crystal; case; functional; remark; reverse E_a relative to isolated adsorbed products [eV]
the reaction NH* → H* + N* on Rh(111) precovered with 13.9 F per nm²; 1.01 nm² cell; RPBE//rev-vdW-DF2; an adsorbed atom has sunk below the surface; 0.96
the reaction NH3* → NH2* + H* on Ru(10-15) precovered with 5.9 C2H5 per nm²; 1.35 nm² cell; optB88-vdW//rev-vdW-DF2; "the same calculation in rev-vdW-DF2 missed its lab check on clean surfaces' barriers; the layer rearranges into a lower form than its reference; the layer has a lower arrangement that the search missed; the layer rearranges into a higher form than its reference, and a lower one may exist; the search may have missed a lower arrangement of the layer"; 1.37
MoO2F* → MoO2* + F* on Mo(110) already carrying 7.1 × 10¹⁴ C adatoms/cm²; 1.12 nm² cell; rev-vdW-DF2; "this method missed its lab check on clean surfaces' barriers; the surface itself rearranges; the layer rearranges into a higher form than its reference, and a lower one may exist; the layer has a lower arrangement that the search missed; the barrier may be too high, as the path starts above the reactants' lowest state; the search may have missed a lower arrangement of the layer; may include a further rebuilding of the surface; DFT didn't follow the whole path"; 1.47
CH2* → CH* + H* on Ir(111) already carrying 3.9 × 10¹⁴ C adatoms/cm²; 1.03 nm² cell; optB88-vdW//rev-vdW-DF2; "the same calculation in rev-vdW-DF2 missed its lab check on clean surfaces' barriers; the layer rearranges into a lower form than its reference; the search may have missed a lower arrangement of the layer"; 0.53
the reaction SiCl4* → SiCl3* + Cl* on Si-terminated tetragonal MoSi2(112) precovered with 7.3 N per nm²; 1.24 nm² cell; rev-vdW-DF2; "this method missed its lab check on clean surfaces' barriers; the surface itself rearranges; the layer rearranges into a lower form than its reference; the layer has a lower arrangement that the search missed; may include a further rebuilding of the surface"; 1.64
reaction H2* + Cl* → HCl* + H* on Al-terminated θ-CuAl2(001) precovered with 9.6 Cl per nm²; 1.46 nm² cell; optB88-vdW//rev-vdW-DF2; "the same calculation in rev-vdW-DF2 missed its lab check on clean surfaces' barriers; the surface itself rearranges; the layer has a lower arrangement that the search missed; the barrier may be too high, as the path starts above the reactants' lowest state; may include a further rebuilding of the surface"; 0.92
reaction Ti(C6H6)2* → Ti(C6H6)* + C6H6* on Si-terminated C54-TiSi2(111) precovered with 17.6 Si per nm²; 1.82 nm² cell; rev-vdW-DF2; "this method missed its lab check on clean surfaces' barriers; the surface itself rearranges; the layer rearranges into a lower form than its reference; an adsorbed state may be short-lived; the layer is metastable; DFT didn't follow the whole path"; 2.09
the reaction C2H2* → CHC* + H* on Al/Ni-terminated NiAl(110) precovered with 12.8 Al per nm²; 0.94 nm² cell; optB88-vdW//rev-vdW-DF2; "the same calculation in rev-vdW-DF2 missed its lab check on clean surfaces' barriers; an adsorbed state may be short-lived; the barrier may be too high, as the path starts above the reactants' lowest state"; 0.73